Calculated properties

Calculations on ZrSnSiO6 (space group Pmna) with r2SCAN+rVV10 yield a magnetic moment per atom of 0.0 μB/atom. Calculations on SrBr2 (space group P42/mnm, tetragonal) with r²SCAN yield a magnetic moment per atom of 0.0 μB/atom. With r²SCAN, we obtain for Fe3Al5 (space group P4/mmm, tetragonal) a magnetic moment per atom of 0.0 μB/atom. With r²SCAN, we obtain for Th4NiC2N2 (space group I4/mmm, tetragonal) a magnetic moment per atom of 0.0 μB/atom. Calculations on SrFeSiO4 (space group P1, triclinic) with r2SCAN+U yield a magnetic moment per atom of 0.0 μB/atom. With r2SCAN+rVV10, we obtain for Cu3SF (space group P1) a magnetic moment per atom of 0.0 μB/atom. With r2SCAN+rVV10, we obtain for BiGeSe4 (space group Pbcn, orthorhombic) a magnetic moment per atom of 0.0 μB/atom. With r2SCAN+rVV10, we obtain for MgSnO (space group C2/m, monoclinic) a magnetic moment per atom of 0.0 μB/atom.